Computed values

amorphous In-Ga oxide (In:Ga = 1:2), In atom (bonded to 5 O; to 6 O without the defect; 2.30 Å from the defect) at an O vacancy (charge +2; the missing O was bonded to 3 In and 1 Ga; nearest metals In at 2.3 Å, In at 2.3 Å, Ga at 2.5 Å, In at 2.9 Å and Ga at 3.6 Å); r2SCAN (remark: such values missed their lab check, which had only other elements; a learned potential made the glass; includes a lasting rearrangement of the glass); ¹¹⁵In quadrupole coupling C_Q (eQV_zz/h): 387 MHz; η$_Q$: 0.21
4H-SiC, ($\mathrm{Be_{Si}}$–$\mathrm{Cl_{C}}$) defect complex, charge-state-specific ground-state geometry; HSE06 (remark: not checked against measurements); minimum principal component of the elastic dipole tensor for q = 0 (positive = expansive): 10.7 eV; intermediate eigenvalue of the elastic dipole tensor in charge state 0 (positive for lattice expansion): 11.1 eV; largest principal value of the elastic dipole tensor in charge state 0 (positive for lattice expansion): 13.5 eV
Si(110) with adsorbed H covering the rest of the surface, band of the umbrella of GeH3 bonded to Ge (mixed with the umbrella of GeH3 bonded to Si; one mode per cell) at the reacting site after the step Ge2H6(g) → GeH3* + GeH3* (at two bonded surface atoms (bare Si and bare Ge)), 1.3 nm² supercell; rev-vdW-DF2 (remark: not checked against measurements; the product may have lower forms); per-cell infrared absorption intensity for light polarized normal to the surface: 8.0 km/mol
beta-Si$_3$N$_4$, ($\mathrm{B_{Si}}$–$\mathrm{Hf_{Si}}$) defect complex, charge 0, spin 1/2, about Cs symmetry, nucleus: B with 4 N at 1.56 to 1.69 Å, part of the defect, 1.59 Å from the atom with the most spin; HSE06 (remark: in a test radical the isotropic part was over 25% off the all-electron value); A(¹¹B) principal value (smallest in magnitude): -13.5 MHz; middle ¹¹B hyperfine tensor eigenvalue (ordered by magnitude): -19.0 MHz; largest-magnitude principal value of the ¹¹B hyperfine tensor: -20.6 MHz; part of the ¹¹B hyperfine constant a$_{iso}$ due to core-electron spin polarization: 1.91 MHz
Cu (Fm-3m), cleavage fracture on a (100) plane decorated with Cr_Cu substitutional defects, Cr areal density 3.92 nm⁻², i.e. 1 per 4 in-plane primitive cells, uncharged cell, interlayer spacing 1.79 Å at the cut; r2SCAN (remark: this method missed its lab check); change in relaxed work of separation per Cr atom (bulk-to-surface segregation energy, negative if embrittling): -0.14 eV; relative change in relaxed work of separation with respect to the pure crystal: -2.4 %
Si substituting for Ti at the coincidence interface of C54 TiSi2(001) with N-terminated TiN(111), one antisite atom per 1.38 nm², matched at 7:19 surface cells, rotated by 4.2°, TiN strained by -3.1% and -3.6%, with a the shortest axis and c the longest; r2SCAN (remark: not checked against measurements; an idealized interface, with no sites tried inside the TiN); E$_{seg}$ at the most stable segregation site, relative to a substitutional site in bulk TiSi$_2$ (negative if bound): -1.94 eV
rutile GeO$_2$ (P4$_2$/mnm), $\mathrm{Ni_{Ge}}$, charge 0, atom: O with 1 Ni at 1.87 Å and 2 Ge at 1.87 to 1.91 Å, 1.9 Å from the defect; HSE06 ΔSCF on r2SCAN geometries (remark: such values missed their lab check); E$_B$(O 1s) − E$_B$(O 1s, perfect crystal): -0.29 eV
uncoated NiAl(110) substrate, ordered monolayer of the phosphonic acid C10H6F17O3P (R-PO(OH)2 → RPO3* + H2, R = 1H,1H,2H,2H-perfluorodecyl), 2.47 molecules per square nanometre, with 2 in the computational cell; BEEF-vdW on rev-vdW-DF2 geometries (remark: not checked against measurements); SAM formation energy per molecule vs the unfunctionalized surface and gas-phase precursor (negative if exothermic): -2.62 eV; substrate work function before coating: 4.89 eV
a shorted capacitor of wurtzite ZnO (0001) between CoAl(110) electrodes, 8 cation planes thick, CsCl-type CoAl strained to fit the film, single domain; PBEsol with a finer k-mesh on r2SCAN+rVV10 geometries (remark: the same calculation in HSE06 missed its lab check; an interface reacted; carriers spilled into the film in r2SCAN+rVV10, so barriers and fields reflect a pinned band edge, not the interface); E$_C$ − E$_F$ at the interface that the polarisation points away from: -0.97 eV; electron barrier height for polarization directed toward the interface: -0.01 eV; hole barrier Φ$_h$ at the interface with negative bound polarization charge: 1.67 eV; Schottky barrier for holes Φ$_{Bp}$ (P toward the contact): 0.71 eV
reaction Ir(hfac)(CO)2* → Ir(CO)2* + hfac* on Ir(211) precovered with 2.2 Si per nm², 1.82 nm² cell, hfac: hexafluoroacetylacetonate; r2SCAN+rVV10//rev-vdW-DF2 (remark: the same calculation in rev-vdW-DF2 missed its lab check on clean surfaces' barriers; the barrier may be too high, as the path starts above the reactants' lowest state; the saddle has no imaginary mode on a rigid slab; it binds differently on the clean surface); coverage-induced shift of the transition-state energy from its clean-surface value, both relative to the gas phase: 1.22 eV
adsorbed W monomer on N-modified Rh(111) (¼ ML N); transition-state theory on r2SCAN+rVV10 (remark: not checked against measurements; the slab's magnetism may be an artefact; the added element's arrangement is assumed; the prefactor is assumed, and may be tenfold off); hop frequency per pathway in the easiest direction at 25 °C: 2.2e-13 s⁻¹; hop frequency per pathway in the easiest direction at 100 °C: 3.6e-08 s⁻¹; hop frequency per pathway in the easiest direction at 250 °C: 0.034 s⁻¹; hop frequency per pathway in the easiest direction at 400 °C: 74 s⁻¹
amorphous indium-zinc oxide (1:5 In:Zn), O atom (bonded to 4 Zn; 2.60 Å from the defect) at interstitial H (charge -1; as H on metal; nearest metals Zn at 1.7 Å, Zn at 1.7 Å, Zn at 1.7 Å, Zn at 3.3 Å and Zn at 3.4 Å); LAK on r2SCAN geometries (remark: such values missed their lab check; a learned potential made the glass; usually not the lowest form at this charge); oxygen-17 quadrupolar coupling C_Q: 2.63 MHz
bare monoclinic ZrO2(-111), Cl atom (bonded to 2 Zr of the surface) of reacted SiMe2Cl2 (split into C2H6ClSi (on O and Zr) and Cl (on Zr)), coverage 0.75 per nm²; HSE06 ΔSCF on r2SCAN+rVV10 geometries (remark: its lab check passed, but had no case like this; other products may be lower); BE(Cl 2p3/2) relative to E$_{vac}$ of the surface prior to adsorption (single-line experimental calibration): 203.37 eV
anatase TiO$_2$ (I4$_1$/amd), $\mathrm{Mn_{Ti}}$, charge -1, spin 2, about D2d symmetry, nucleus: Ti with 6 O at 1.92 to 2.02 Å, 3.02 Å from the atom with the most spin, mean of 4 alike; DD-PBE0 on HSE06 geometries (remark: hardly checked against measurements for such a metal); isotropic part of the ⁴⁷Ti hyperfine tensor: -0.76 MHz; dipolar hyperfine constant T for ⁴⁷Ti (A∥ = a$_{iso}$ + 2T): -0.21 MHz
diamond(111), with one H on each top C atom, after replacing 13.7 H per nm² by Cl, reaction H(surface) + HCl(g) → Cl(surface) + H2(g), 0.88 nm² cell; HSE06//r2SCAN+rVV10 (remark: r2SCAN+rVV10 missed its lab check on metals; this coverage is unstable against its neighbours, or a lower structure was missed); integral reaction energy at this coverage, averaged from zero coverage: 2.45 eV; average reaction energy from 9.1 per nm² to this coverage: 4.15 eV
amorphous indium-gallium oxide (2:1 In:Ga), In atom (bonded to 6 O; 3.41 Å from the defect) at an O vacancy holding one H (charge -1; as H on metal; the missing O was bonded to 2 In and 1 Ga; nearest metals Ga at 1.5 Å, In at 2.0 Å, In at 2.6 Å, In at 3.2 Å and Ga at 3.2 Å); LAK on r2SCAN geometries (remark: such values missed their lab check, which had only other elements; a learned potential made the glass; it may ionize in a larger cell; metals trap two of the electrons, and in HSE06 such forms are almost never as stable as charge +1; the sign means little, as η is near 1); ¹¹⁵In quadrupole coupling C_Q (eQV_zz/h): -184 MHz
aqueous-phase deprotonation [Bi(C$_4$H$_5$O$_6$)(H$_2$O)$_7$]²⁺ → [Bi(C$_4$H$_4$O$_6$)(H$_2$O)$_5$]⁺ + H⁺ + 2 H$_2$O, ligand, in any protonation state: L-tartrate; r2SCAN-D4/SMD//B3LYP-D4 with 12 explicit outer waters (remark: the same calculation in ωB97M-V/SMD missed its lab check; the method's mean absolute error on like measurements is 2.6 log units); acid dissociation constant (pKa) at 25 °C: -2.8
a-In$_2$O$_3$, In atom (with a share of the trapped electrons; neighbours O at 2.14, 2.16, 2.19, 2.22 and 2.29 Å; nearest metal In at 2.86 Å; 2.12 Å from the defect) at an O vacancy (charge 0; the missing O was bonded to 4 In; nearest metals In at 1.9 Å, In at 2.1 Å, In at 2.3 Å, In at 2.8 Å and In at 3.9 Å); LAK on r2SCAN geometries (remark: such values missed their lab check, which had only other elements; a learned potential made the glass; the structure isn't a minimum in HSE06; it may ionize in a larger cell); ¹¹⁵In quadrupole coupling C_Q (eQV_zz/h): -140 MHz; η$_Q$: 0.40
interstitial O near the interface of amorphous Al2O3 on amorphous In3GaZn2O8, 6.2 Å into the amorphous In3GaZn2O8 from interface 2, bonded to 1 In + 2 O at charge +2, bonded to 2 In + 1 Zn at charge -2, Fermi level at the VBM of amorphous In3GaZn2O8, against O2 molecules; HSE06 (remark: one site in one model; not checked against measurements); defect formation energy E$_f$ for q = +1: -0.44 eV; defect formation energy E$_f$ for q = 0: 0.59 eV
wurtzite GaN, ($\mathrm{In_{Ga}}$–$\mathrm{Zn_{Ga}}$) defect complex, charge 0, spin 1/2, about Cs symmetry, nucleus: Ga with 4 N at 1.93 to 1.96 Å, 5.04 Å from the atom with the most spin, mean of 2 alike; PBEsol on HSE06 geometries; ⁶⁹Ga quadrupole coupling constant: -6.07 MHz; Voronoi atomic spin population ρ: 0.002 electrons
hexagonal La$_2$O$_3$ (P-3m1), $\mathrm{Ni_{La}}$, total magnetic moment 4 μB for q = +1 and 3 μB for q = 0; r2SCAN + one-dimensional multiphonon theory with HSE06 coupling (remark: the same atoms are lower as another defect; the host also self-traps holes; from an extrapolated curve; such values missed their lab check badly, and real capture can be far faster); hole trapping cross-section at room temperature, direct multiphonon mechanism, trap charge 0 before capture: 6.3e-16 cm²
the reaction AlHF2* → AlHF* + F* on Al/Ru-terminated RuAl(110); harmonic transition-state theory on RPBE//rev-vdW-DF2; log10 of the forward rate constant in s⁻¹ at 200 °C: 7.8; log10 of the forward rate constant in s⁻¹ at 300 °C: 8.7; log10 of the forward rate constant in s⁻¹ at 400 °C: 9.4; common logarithm of the rate constant of the back reaction in s⁻¹ per site, at 300 °C and unit coverages: 12.9; log10 of the fraction of gas-phase collisions with the surface that lead to reaction at 300 °C: 0.0
SiHI$_2$–H bond-breaking step SiH$_2$I$_2$* → SiHI$_2$* + H* on Ni-terminated δ-Ni$_2$Si(100) (b < a < c) with 13.4 Si nm⁻² preadsorbed, 1.05 nm² surface supercell; rev-vdW-DF2 (remark: not checked against measurements; the surface itself rearranges); reaction energy with each species adsorbed separately: -1.43 eV
wurtzite AlN (P63mc), Ge on Al's site next to interstitial N, charge -2, Cs symmetry, local vibrational mode: the 2nd highest of 2; PBEsol at r2SCAN's lattice (remark: may lie within the host's longitudinal optical band); harmonic wavenumber ν̃: 923 cm-1